Simulation summary

Q: What does r²SCAN with semicore states give for an O atom (bonded to 1 In, 1 Ga and 2 Zn at 1.92 to 2.13 Å) in amorphous InGaZnO4 generated with a cooling rate of 3 K/ps (quenched structure 7, no defects) (remark: such values missed their lab check; a learned potential made the glass)?
A: The NQCC C_Q for ¹⁷O is -2.17 MHz.